SrCaY4O8 (F-43m), -2.4% biaxial strain in the (001) plane, other dimensions held by r²SCAN -> E_strain 16.44 meV/atom, mean in-plane stress σ_∥ (positive = tensile) -6.708 GPa
Hf₂TiSSe₅ (P3m1, no. 156), +0.5% biaxial strain in the (0001) plane by r²SCAN+D3(BJ) -> E_strain 0.434 meV/atom, mean in-plane stress σ_∥ (positive = tensile) 0.744 GPa
Hg₅ZnSe₅Te (P3, no. 143), +2% biaxial strain in the (0001) plane by PET-MAD-S 1.6 (machine-learned potential) -> E_strain 5.891 meV/atom, mean in-plane stress σ_∥ (positive = tensile) 1.583 GPa
BaCaBiBr (R-3m, no. 166), -3% uniaxial strain along [1-100] by PET-OMAD-S (machine-learned potential) -> E_strain 2.555 meV/atom, uniaxial tensile stress (negative in compression) -0.750 GPa
Nb3Au (Pm-3n), -1.5% biaxial strain in the (111) plane by MACE-MPA-0 (machine-learned potential) -> E_strain 5.779 meV/atom, mean in-plane stress σ_∥ (positive = tensile) -3.533 GPa
Sr₃Ag₂Zn₂Sb₄ (P-3m1, no. 164), +4.5% shear strain between [1-100] and [0001] by PET-OMAD-S (machine-learned potential) -> E_strain 2.941 meV/atom, stress in shear 0.737 GPa
CuIn₂Bi (R3m, no. 160), -1.2% biaxial strain in the (0001) plane by SevenNet-0 (machine-learned potential) -> E_strain 0.606 meV/atom, mean in-plane stress σ_∥ (positive = tensile) -0.314 GPa
Hg3ZnS2Se2 (P3m1), +0.5% uniaxial strain along [1-100] by Stillinger-Weber (force field) -> E_strain 0.131 meV/atom, uniaxial tensile stress (negative in compression) 0.318 GPa
rock-salt yttrium(III) nitride (Fm-3m, no. 225), -1% uniaxial strain along [001] by PET-OMAD-S (machine-learned potential) -> E_strain 1.444 meV/atom, uniaxial tensile stress (negative in compression) -3.267 GPa
Y₄SnTe₄ (C2/m, no. 12), -1.5% biaxial strain in the (100) plane by MACE-MPA-0 (machine-learned potential) -> E_strain 3.257 meV/atom, mean in-plane stress σ_∥ (positive = tensile) -1.066 GPa
HfSnSe₄ (P-3m1, no. 164), -1% biaxial strain in the (0001) plane by r²SCAN+D3(BJ) -> E_strain 2.407 meV/atom, mean in-plane stress σ_∥ (positive = tensile) -1.487 GPa
BaCd₂P₂ (P-3m1, no. 164), +1.5% biaxial strain in the (11-20) plane by PET-OMAD-S (machine-learned potential) -> E_strain 3.742 meV/atom, mean in-plane stress σ_∥ (positive = tensile) 1.581 GPa
pavonite (AgBi₃S₅), +3% biaxial strain in the (100) plane, other dimensions held by GGA-PBEsol -> E_strain 13.77 meV/atom, mean in-plane stress σ_∥ (positive = tensile) 2.884 GPa
CdSnS (P3m1, no. 156), +1.2% biaxial strain in the (0001) plane by CHGNet 0.3.0 (machine-learned potential) -> E_strain 0.525 meV/atom, mean in-plane stress σ_∥ (positive = tensile) 0.274 GPa
silicon(IV) oxide (SiO₂) (P6₂22, no. 180), -1.2% uniaxial strain along [0001] by GGA-PBEsol -> E_strain 0.631 meV/atom, uniaxial tensile stress (negative in compression) -1.144 GPa
CsPbInCl₆ (P312, no. 149), +1.5% biaxial strain in the (0001) plane by GGA-PBEsol -> E_strain 1.286 meV/atom, mean in-plane stress σ_∥ (positive = tensile) 0.400 GPa